First-principles data

2H-WS2 (P63/mmc), Zn interstitial defect (Zn_i) by HSE06 => d_NN(Zn–S) at q = 0 2.47 Å
1T-HfS2 (P-3m1), Zn interstitial defect (Zn_i) by r2SCAN+rVV10 => d_NN(Zn–S) at q = +2 2.51 Å
zincblende CdS (F-43m), Zn-for-Cd substitution (Zn_Cd) by DD-RSH-CAM => d_NN(Zn–S) at q = +2 2.29 Å, displacement of Zn from the lattice site in charge state +2 0.54 Å, d_NN(Zn–S) at q = 0 2.40 Å, displacement of Zn from the lattice site in charge state 0 0.00 Å